{"compound": "FeCoNi2B2", "space_group": "Fmm2, orthorhombic", "system": "+2.4% [010] uniaxial strain", "method": "DFT (PBE)", "N(E) within ~0.2 eV of E_F [states/eV per atom]": 0.872, "spin polarization near the Fermi level [%]": -34.56, "largest on-site spin moment [μ_B]": 1.986}
{"compound": "RuCo2Si6", "space_group": "P-3m1", "system": "at 5 GPa", "method": "DFT (r2SCAN)", "N(E) within ~0.2 eV of E_F [states/eV per atom]": 0.323}
{"compound": "K2WAgBr6", "space_group": "Fm-3m, cubic", "system": "at a pressure of 4 GPa", "method": "vdW-DF-C09", "N(E) within ~0.2 eV of E_F [states/eV per atom]": 1.029}
{"compound": "zinc-blende Sn0.5Ge0.5", "system": "(110) biaxial strain, ε = -1%", "method": "DFT (LDA)", "N(E) within ~0.2 eV of E_F [states/eV per atom]": 0.041, "E_strained − E_unstrained [meV per atom]": 1.936, "direction-averaged in-plane stress σ_ip (positive for tension) [GPa]": -1.120}
{"compound": "Ti3Co3Ge2Si", "space_group": "P-62m", "system": "+0.5% biaxial strain in the (0001) plane", "method": "DFT (LDA)", "remark": "doubtful: the average over energy may be far from the value at the Fermi level itself, and can even change the other way", "N(E) within ~0.2 eV of E_F [states/eV per atom]": 0.928}
{"compound": "B2 cobalt aluminide", "space_group": "Pm-3m, cubic", "system": "(001) biaxial strain, ε = -0.5%", "method": "DFT (LDA)", "N(E) within ~0.2 eV of E_F [states/eV per atom]": 0.396, "average Fermi velocity [10⁵ m/s]": 3.404, "E_strained − E_unstrained [meV per atom]": 0.597, "direction-averaged in-plane stress σ_ip (positive for tension) [GPa]": -1.802}
{"compound": "AgTaP2", "space_group": "R-3m, rhombohedral", "method": "DFT (PBEsol)", "N(E) within ~0.2 eV of E_F [states/eV per atom]": 0.342, "average Fermi velocity [10⁵ m/s]": 4.047}
{"compound": "CsCl-type RuTi", "method": "DFT (r2SCAN)", "N(E) within ~0.2 eV of E_F [states/eV per atom]": 0.225, "average Fermi velocity [10⁵ m/s]": 7.562, "G_H [GPa]": 118.5, "E_Hill [GPa]": 304.3, "C11 [GPa]": 460.6, "C12 [GPa]": 122.3}
{"compound": "W2MoSi6", "space_group": "C2/m, monoclinic", "system": "+1.5% [100] uniaxial strain", "method": "rev-vdW-DF2", "N(E) within ~0.2 eV of E_F [states/eV per atom]": 0.101}
{"compound": "HfNbSi2", "space_group": "Pmc21, orthorhombic", "method": "revPBE", "N(E) within ~0.2 eV of E_F [states/eV per atom]": 0.466}
{"compound": "L10 PtZn", "space_group": "P4/mmm, tetragonal", "system": "(001) biaxial strain, ε = +0.5%", "method": "revPBE", "N(E) within ~0.2 eV of E_F [states/eV per atom]": 0.215, "average Fermi velocity [10⁵ m/s]": 11.17}
{"compound": "Fe2AuGa", "space_group": "Fm-3m, cubic", "method": "DFT (PBEsol)", "N(E) within ~0.2 eV of E_F [states/eV per atom]": 0.946, "average Fermi velocity [10⁵ m/s]": 3.124, "spin polarization near the Fermi level [%]": -56.46, "largest on-site spin moment [μ_B]": 2.283}
{"compound": "Zr2HfC3", "space_group": "I4/mmm, tetragonal", "method": "DFT (r2SCAN)", "N(E) within ~0.2 eV of E_F [states/eV per atom]": 0.120}
{"compound": "HfTa3NbC5", "space_group": "Imm2, orthorhombic", "method": "RPBE", "N(E) within ~0.2 eV of E_F [states/eV per atom]": 0.289}
{"compound": "Mg2Pb (magnesium plumbide)", "space_group": "Fm-3m, cubic", "system": "-1.5% [001] uniaxial strain", "method": "PW91", "N(E) within ~0.2 eV of E_F [states/eV per atom]": 0.090, "E_strained − E_unstrained [meV per atom]": 0.855, "applied uniaxial stress (σ > 0 for tension) [GPa]": -0.697}
{"compound": "B5N4P", "space_group": "R3m", "system": "-4.5% biaxial strain in the (0001) plane", "method": "GFN1-xTB (tight binding)", "N(E) within ~0.2 eV of E_F [states/eV per atom]": 0.218, "E_strained − E_unstrained [meV per atom]": 70.07, "direction-averaged in-plane stress σ_ip (positive for tension) [GPa]": -31.05}
{"compound": "Ge2SiC", "space_group": "Cm, monoclinic", "system": "+3% [001] uniaxial strain", "method": "DFT (PBEsol)", "N(E) within ~0.2 eV of E_F [states/eV per atom]": 0.114, "E_strained − E_unstrained [meV per atom]": 6.493, "applied uniaxial stress (σ > 0 for tension) [GPa]": 4.311}
{"compound": "HfTiPtSe6", "space_group": "P3m1", "system": "+4.5% biaxial strain in the (0001) plane", "method": "DFT (LDA)", "remark": "doubtful", "N(E) within ~0.2 eV of E_F [states/eV per atom]": 0.312}
{"compound": "VAsI", "system": "ultrathin sheet", "method": "DFT (PBE)", "N(E) within ~0.2 eV of E_F [states/eV per atom]": 1.396, "spin polarization near the Fermi level [%]": 99.84, "largest on-site spin moment [μ_B]": 1.216}
{"compound": "InNaO", "space_group": "P4/mmm, tetragonal", "system": "(001) biaxial strain, ε = +1%", "method": "DFT (PBEsol)", "N(E) within ~0.2 eV of E_F [states/eV per atom]": 0.219, "average Fermi velocity [10⁵ m/s]": 5.760, "E_strained − E_unstrained [meV per atom]": 0.764, "direction-averaged in-plane stress σ_ip (positive for tension) [GPa]": 0.875}
{"compound": "theta-CuGa2", "system": "(001) biaxial strain, ε = +4.5%", "method": "DFT (PBEsol)", "N(E) within ~0.2 eV of E_F [states/eV per atom]": 0.313, "direction-averaged in-plane stress σ_ip (positive for tension) [GPa]": 5.157}
{"compound": "ordered Si0.5Ge0.5", "space_group": "P63/mmc, hexagonal", "method": "RPBE", "N(E) within ~0.2 eV of E_F [states/eV per atom]": 0.369, "average Fermi velocity [10⁵ m/s]": 11.17}
{"compound": "CSi5", "space_group": "P3m1, trigonal", "method": "DFT (PBE)", "N(E) within ~0.2 eV of E_F [states/eV per atom]": 0.099}
{"compound": "AgCu2Sn", "space_group": "F-43m", "method": "DFT (PBE)", "N(E) within ~0.2 eV of E_F [states/eV per atom]": 0.223, "average Fermi velocity [10⁵ m/s]": 11.81}
{"compound": "Hf3N2S3", "space_group": "P-62m", "method": "DFT (PBE)", "N(E) within ~0.2 eV of E_F [states/eV per atom]": 0.179}
{"compound": "YReOs2Si2", "space_group": "Cmmm, orthorhombic", "method": "r2SCAN+rVV10", "N(E) within ~0.2 eV of E_F [states/eV per atom]": 0.659}
{"compound": "EuZnSn", "space_group": "Immm", "system": "on the lattice of EuZnGe", "method": "DFT (PBEsol)", "N(E) within ~0.2 eV of E_F [states/eV per atom]": 1.685, "spin polarization near the Fermi level [%]": 83.23, "largest on-site spin moment [μ_B]": 6.507}
{"compound": "RhCuAl4", "space_group": "I422", "system": "-2% uniaxial strain along [001]", "method": "DFT (PBE)", "remark": "doubtful: the k-mesh, or the interpolation on it, may be too coarse", "N(E) within ~0.2 eV of E_F [states/eV per atom]": 0.352}
{"compound": "Co3Al5", "space_group": "Pm", "method": "DFT (PBEsol)", "N(E) within ~0.2 eV of E_F [states/eV per atom]": 0.641}
{"compound": "FeIrMn2", "space_group": "Fm-3m, cubic", "system": "+0.5% [001] uniaxial strain", "method": "DFT (PBE)", "N(E) within ~0.2 eV of E_F [states/eV per atom]": 0.876, "average Fermi velocity [10⁵ m/s]": 3.209, "spin polarization near the Fermi level [%]": 81.32, "largest on-site spin moment [μ_B]": 2.663, "E_strained − E_unstrained [meV per atom]": 0.073, "applied uniaxial stress (σ > 0 for tension) [GPa]": 0.472}
{"compound": "WSe3 (tungsten triselenide)", "space_group": "P4/nmm, tetragonal", "method": "DFT (PBEsol)", "remark": "doubtful: it relaxed to a cell whose proportions differ from the given one's by over 8%", "N(E) within ~0.2 eV of E_F [states/eV per atom]": 0.342, "C11 [GPa]": 82.91, "C12 [GPa]": 50.84, "C13 [GPa]": 10.40, "C33 [GPa]": 16.18, "C44 [GPa]": -0.51}
{"compound": "HfWTe8", "space_group": "P422, tetragonal", "system": "(001) biaxial strain, ε = -1.5%", "method": "DFT (PBE)", "N(E) within ~0.2 eV of E_F [states/eV per atom]": 0.294, "E_strained − E_unstrained [meV per atom]": 4.005, "direction-averaged in-plane stress σ_ip (positive for tension) [GPa]": -1.468}